compound, theory, remark, result
a single Mo adatom on Al(111) with Pd in a quarter of its top layer, transition-state theory on PBEsol with r2SCAN+rVV10's prefactor, "not checked against measurements; the adatom is partly embedded, or the surface buckles under it; functionals disagree on its spin; the added element's arrangement is assumed; the prefactor is assumed, and may be tenfold off; only a scale, as the barrier is under 3 kT", rate per path of exchange with a surface atom (25 °C) 1.9e+12 s⁻¹; rate per path of exchange with a surface atom (100 °C) 2.3e+12 s⁻¹; rate per path of exchange with a surface atom (250 °C) 2.9e+12 s⁻¹; rate per path of exchange with a surface atom (400 °C) 3.3e+12 s⁻¹
"adsorbed Ti monomer on compressively strained Cu(110) (1.5%, biaxial)", transition-state theory on PBEsol with r2SCAN+rVV10's prefactor, "not checked against measurements; the prefactor is assumed, and may be tenfold off; only a scale, as the barrier is under 3 kT", rate per path of exchange with a surface atom (250 °C) 1.4e+11 s⁻¹; rate per path of exchange with a surface atom (400 °C) 2.7e+11 s⁻¹
single niobium atom on the (110) face of rhodium, transition-state theory on PBEsol, "the same calculation in r2SCAN+rVV10 missed its lab check on barriers; the adatom is metastable, as it's lower once it enters or rearranges the surface; the prefactor is assumed, and may be tenfold off", rate per path of exchange with a surface atom (25 °C) 790000 s⁻¹; rate per path of exchange with a surface atom (100 °C) 1.5e+07 s⁻¹; rate per path of exchange with a surface atom (250 °C) 4.2e+08 s⁻¹; rate per path of exchange with a surface atom (400 °C) 2.7e+09 s⁻¹
W self-adatom on W(110) with 25 at.% Ir in the outermost layer, transition-state theory on r2SCAN+rVV10, "not checked against measurements; the added element's arrangement is assumed; the prefactor is assumed, and may be tenfold off", rate per path of exchange with a surface atom (25 °C) 6.7e-22 s⁻¹; rate per path of exchange with a surface atom (100 °C) 3.8e-15 s⁻¹; rate per path of exchange with a surface atom (250 °C) 1.9e-07 s⁻¹; rate per path of exchange with a surface atom (400 °C) 0.0035 s⁻¹
single cobalt atom on the (100) face of platinum, transition-state theory on RPBE with r2SCAN+rVV10's prefactor, "the same calculation in r2SCAN+rVV10 missed its lab check on barriers; the prefactor is assumed, and may be tenfold off", rate per path of exchange with a surface atom (25 °C) 16000 s⁻¹; rate per path of exchange with a surface atom (100 °C) 820000 s⁻¹; rate per path of exchange with a surface atom (250 °C) 7.1e+07 s⁻¹; rate per path of exchange with a surface atom (400 °C) 8.5e+08 s⁻¹